formula; symmetry; case; functional; remark; result
SnSi6C7; R3; neutral carbon interstitial (C(i)), 28-atom supercell; WC; -; "total magnetic moment per cell 2 μB; highest spin magnetic moment among all atomic sites 0.234 μB"
NaK3P2O6F2; P-3m1; neutral fluorine interstitial (F(i)), 42-atom supercell; GGA-PBEsol; doubtful; total magnetic moment per cell 1 μB
ilmenite-type CuVO3; R-3; Fe substituting for V, 1 in 8; GGA-PBEsol; -; "total magnetic moment per cell 3 μB; highest spin magnetic moment among all atomic sites 1.746 μB"
hafnium tritelluride; P21/m; vanadium incorporated on the hafnium sublattice, 1/8 substitution; HSE; doubtful; total magnetic moment per cell 0.697 μB
Ti2MgCaO6; R3; silver incorporated on the magnesium sublattice (Ag(Mg)), 1/4 substitution; HLE17; -; "total magnetic moment per cell 1 μB; highest spin magnetic moment among all atomic sites 0.320 μB"
Al2GaInP4; P2221; silicon incorporated on the phosphorus sublattice (Si(P)) (next to 4 Al), 1/16 substitution; LDA; doubtful; "total magnetic moment per cell 0.220 μB; highest spin magnetic moment among all atomic sites 0.036 μB"
AlCu2Ti3; P4/mmm; cobalt incorporated on the copper sublattice (Co(Cu)), 1/8 substitution; r²SCAN; doubtful; total magnetic moment per cell 1.76 μB
NiSr4O6; R-3c; selenium incorporated on the oxygen sublattice (Se(O)), Se doping level: 8.33%; r2SCAN+rVV10; doubtful: the moment doesn't fit the electron count, so bands are partly filled on this k-mesh; "total magnetic moment per cell 0.666 μB; highest spin magnetic moment among all atomic sites 0.397 μB"
Ruddlesden–Popper Ti3Sr4O10; -; bromine incorporated on the oxygen sublattice (Br(O)) (site 1 of 4), Br doping level: 10%; AM05; -; "total magnetic moment per cell 1 μB; highest spin magnetic moment among all atomic sites 0.804 μB"
SnNiCu2O4; P2/m; neutral oxygen interstitial (O(i)), 32-atom supercell; r²SCAN; -; "total magnetic moment per cell 10 μB; highest spin magnetic moment among all atomic sites 1.665 μB"
GaIn5P6; C222; neutral phosphorus vacancy defect (Vac(P)) (next to 1 Ga and 3 In), 24-atom supercell; GGA-PBEsol; doubtful; "total magnetic moment per cell 0.334 μB; highest spin magnetic moment among all atomic sites 0.038 μB"
GaAuSe2; P42/m; iodine incorporated on the selenium sublattice (I(Se)), 1/16 substitution; GGA-PBEsol; doubtful: the moment doesn't fit the electron count, so bands are partly filled on this k-mesh; "total magnetic moment per cell 0.522 μB; highest spin magnetic moment among all atomic sites 0.066 μB"
Th2N2S; P-3m1; arsenic incorporated on the sulfur sublattice (As(S)), 1/6 substitution; DD-RSH-CAM; -; total magnetic moment per cell 1 μB
cinnabar (mercury(II) sulfide); -; molybdenum incorporated on the mercury sublattice (Mo(Hg)), 1/12 substitution; rVV10; doubtful: the moment doesn't fit the electron count, so bands are partly filled on this k-mesh; "total magnetic moment per cell 2.222 μB; highest spin magnetic moment among all atomic sites 1.592 μB"
W6PCl17; Imm2; neutral chlorine vacancy defect (Vac(Cl)) (site 2 of 8), 24-atom supercell; optB88-vdW; doubtful: the moment doesn't fit the electron count, so bands are partly filled on this k-mesh; "total magnetic moment per cell 0.503 μB; highest spin magnetic moment among all atomic sites 0.117 μB"
RhCuCa3O6; C2/c; neutral oxygen interstitial (O(i)), 44-atom supercell; r²SCAN; doubtful: the moment doesn't fit the electron count, so bands are partly filled on this k-mesh; "total magnetic moment per cell 7.583 μB; highest spin magnetic moment among all atomic sites 0.628 μB"
Cs5CuSb2; R-3m; neutral Sb vacancy, 32-atom cell; optPBE-vdW; -; "total magnetic moment per cell 0.985 μB; highest spin magnetic moment among all atomic sites 0.029 μB"
Ga3AlN4; I-42m; neutral Ga vacancy (site 2 of 2), 32-atom cell; HSE; doubtful; "total magnetic moment per cell 0.500 μB; highest spin magnetic moment among all atomic sites 0.090 μB"
Cs2RhF4Cl2; I4/mmm; neutral Cl interstitial, 36-atom cell; MS1; -; "total magnetic moment per cell 3 μB; highest spin magnetic moment among all atomic sites 0.739 μB"
kyanite (Al2SiO5); P-1; Zn substituting for Al (site 2 of 4), 1 in 8; SCAN; -; "total magnetic moment per cell 1 μB; highest spin magnetic moment among all atomic sites 0.332 μB"
Sr2AlNbO6; Fm-3m; In substituting for Nb, 1 in 4; WC; doubtful: the moment doesn't fit the electron count, so bands are partly filled on this k-mesh; "total magnetic moment per cell 1.304 μB; highest spin magnetic moment among all atomic sites 0.090 μB"
scheelite-type lanthanum orthoarsenate; -; germanium incorporated on the arsenic sublattice (Ge(As)), 1/4 substitution; r²SCAN; -; "total magnetic moment per cell 1 μB; highest spin magnetic moment among all atomic sites 0.173 μB"
double perovskite La2MgGeO6; -; carbon incorporated on the oxygen sublattice (C(O)), C doping level: 8.33%; LMBJ; -; "total magnetic moment per cell 2 μB; highest spin magnetic moment among all atomic sites 0.802 μB"
MgCaSrPAs; Cmc21; silicon incorporated on the phosphorus sublattice (Si(P)), 1/6 substitution; GGA-PBEsol; doubtful: the moment doesn't fit the electron count, so bands are partly filled on this k-mesh; "total magnetic moment per cell 0.789 μB; highest spin magnetic moment among all atomic sites 0.199 μB"
germanium disulphide; P42/nmc; carbon incorporated on the sulfur sublattice (C(S)), 1/16 substitution; PBEsol+D3; -; "total magnetic moment per cell 2 μB; highest spin magnetic moment among all atomic sites 0.514 μB"
TlCoF6; R-3; Ge substituting for Tl, 1 in 4; HISS; -; "total magnetic moment per cell 15 μB; highest spin magnetic moment among all atomic sites 3.343 μB"
K2NiF4-type calcium orthosilicate; -; erbium incorporated on the calcium sublattice (Er(Ca)), 1/10 substitution; r²SCAN; -; "total magnetic moment per cell 2.094 μB; highest spin magnetic moment among all atomic sites 2.329 μB"
BiYLi2Te4; P2/m; titanium incorporated on the bismuth sublattice (Ti(Bi)), 1/4 substitution; GGA-PBEsol; -; "total magnetic moment per cell 1 μB; highest spin magnetic moment among all atomic sites 0.878 μB"
AgPS4; P-1; neutral Ag vacancy (site 2 of 2), 36-atom cell; LDA; -; "total magnetic moment per cell 0.999 μB; highest spin magnetic moment among all atomic sites 0.343 μB"
alpha-PbO2-type germanium(IV) oxide; -; bismuth incorporated on the germanium sublattice (Bi(Ge)), 1/8 substitution; GGA-PBEsol; doubtful; "total magnetic moment per cell 0.255 μB; highest spin magnetic moment among all atomic sites 0.044 μB"
GaIn7As6Sb2; Pm; neutral indium vacancy defect (Vac(In)) (site 2 of 7), 32-atom supercell; r²SCAN; doubtful: the moment doesn't fit the electron count, so bands are partly filled on this k-mesh; "total magnetic moment per cell 0.667 μB; highest spin magnetic moment among all atomic sites 0.062 μB"
ilmenite NiTiO3; R-3; Sc substituting for Ni, 25% Sc; r²SCAN; not the ground state; "total magnetic moment per cell 5 μB; highest spin magnetic moment among all atomic sites 1.574 μB"